Task: estimate the PET-OMAD-S (machine-learned potential) result for SrBi2O6 (P-31m).
Answer: G_VRH 35.44 GPa, Young's modulus E in the Hill approximation 92.27 GPa, elastic modulus C11 167.4 GPa, elastic modulus C12 86.57 GPa, elastic modulus C13 46.07 GPa and elastic modulus C33 78.69 GPa

Task: estimate the HSE result for Mg3Hg3S4Se2 (P3m1).
Answer: ΔHf -0.90 eV per atom

Q: What does PET-OMAD-S (machine-learned potential) give for CaAg3Ga2 (Cmmm)?
A: The G_VRH is 34.41 GPa, the Young's modulus E in the Hill approximation is 89.56 GPa, the Voigt-Reuss-Hill Poisson ratio ν_VRH is 0.301, the longitudinal sound velocity vl (polycrystalline) is 4.056 km/s, the speed of sound (shear waves, polycrystal) is 2.163 km/s and the θD^el is 269.9 K.

Q: What does PET-OMat-S (machine-learned potential) give for GaAsTe2 (R-3m)?
A: The lowest Γ-point phonon frequency excluding acoustic modes (imaginary reported as negative) is -45.27 cm⁻¹.